First-principles data

monoclinic lithium metatitanate (Li2TiO3) [C2/c, #15], (010) surface, 8.6-Å-thick slab; PBEsol; theoretical E_g 2.15 eV
rhombohedral Al2PSb [R3m, #160], (11-20) surface, 4.1-Å-thick slab; SCAN; VBM depth below vacuum 5.76 eV
monoclinic AgCrP2Se6 [C2, #5], nanosheet, 2 monolayers; rev-vdW-DF2; CBM depth below vacuum 4.71 eV
monoclinic ScInGa2O6 [Cm, #8]; SevenNet-0 (machine-learned potential); Voigt–Reuss–Hill shear modulus 53.72 GPa; modulus of elasticity (Hill average) 141.9 GPa; maximum zone-centre vibrational frequency of the computational cell 678.1 1/cm; ΔE_mix vs. C2/m InGaO3 and C2/m ScGaO3 3.432 meV atom⁻¹
trigonal TaW3S6Te2 [P3m1, #156]; r2SCAN+D3(BJ)-ATM+SOC (remark: doubtful); D(E) averaged from about 0.4 eV below to about 0.4 eV above E_F 0.221 states/eV per atom
TiSn3S4Te3Se [Cm]; PET-OMat-S (machine-learned potential); compression modulus 18 GPa
tetragonal MnFeNi [I4mm, #107], (110) surface, 5.2-Å-thick slab; MACE-MPA-0 (machine-learned potential); surface formation energy 2.23 J m⁻²
quartz (silica) [P3_221, #154], (0001) surface, 7.3-Å-thick slab; LDA; VBM depth below vacuum 8.44 eV [experimental value: SiO2 (amorphous): ionisation energy 9.4 eV]
Co3NiSi8 [Fmmm]; PBEsol; D(E) averaged from about 0.4 eV below to about 0.4 eV above E_F 0.275 states/eV per atom
tetragonal Y3Au2 [P4/mbm, #127], (100) surface, 4.0-Å-thick slab; PBEsol; surface formation energy 1.30 J m⁻²
orthorhombic CrMoN2 [Pmm2, #25]; PBE (remark: doubtful); volume per atom 9.2 Å³ per atom
hexagonal Ti5Ga3 [P6_3/mcm, #193], Zn replacing Ga (Zn_Ga), doped with 16.7% zinc; PBEsol; D(E) averaged from about 0.4 eV below to about 0.4 eV above E_F 1.067 states/eV per atom
monoclinic Y2ScNbO7 [Cm, #8], (010) surface, 9.6-Å-thick slab; MACE-MPA-0 (machine-learned potential); surface formation energy 1.24 J m⁻²
trigonal LiCrPBr [P3m1, #156]; PBEsol; frequency of the lowest Γ-point optical mode (negative values denote imaginary frequencies) 107.5 1/cm
hexagonal palladium silicide (Pd2Si) [P-62m, #189]; PBEsol; density 9.616 g/cm3; mean nearest-neighbor separation 2.456 Å; a 6.467 Å; c-axis length 3.446 Å; mean nearest-neighbour (NN) distance of silicon for a coordination number of 9 2.528 Å [experimental value: density 9.46 g/cm³ (hexagonal, large cell), a = 6.528, c = 3.437 Å (Fe2P type)]
orthorhombic Na3LiCr2O8 [Amm2, #38]; PBEsol; mean nearest-neighbour (NN) distance of lithium for a coordination number of 4 2.139 Å
GaAl2N3 [P3m1], neutral N vacancy (next to 1 Al and 3 Ga), 24-atom cell; HSE06 (remark: doubtful); cell spin magnetic moment 0.500 μB; largest local spin magnetic moment μ_spin 0.073 μB
C40 CrSi2 [P6222], (0001) surface, 4.2 Å film; r2SCAN; mean nearest-neighbor separation 2.445 Å; slab thickness d between the centres of the outermost atoms 2.280 Å; shortest nearest-neighbor distance 2.445 Å
orthorhombic aluminum phosphide (AlP) [Imm2, #44], S replacing P (S_P), 1-in-16 doping, with -1% equibiaxial strain parallel to (110); MACE-MPA-0 (machine-learned potential); energy of substitution -0.31 eV
monoclinic Al4B2O [Cm, #8]; SCAN; theoretical E_g 0.00 eV
rhombohedral Si2CGe [R3m, #160], (11-20) surface, 5.3-Å-thick slab; PBEsol; workfunction 5.03 eV
tetragonal cadmium thioaluminate (CdAl2S4) [I4_1/amd, #141], Zn replacing Cd (Zn_Cd), substituted fraction x = 1/4; PBEsol; a 7.201 Å; c-axis length 10.19 Å; average bond length at the dopant site (4 nearest neighbors) 2.346 Å; change in average atomic volume -1.970 %
tetragonal Zr2PdZn [P4/mmm, #123], (110) surface, 7.1-Å-thick slab; PET-OMat-S (machine-learned potential); surface formation energy 1.40 J m⁻²
In3GaSe3S [Cm]; PET-OMat-S+D3(BJ) (machine-learned potential); compression modulus 29 GPa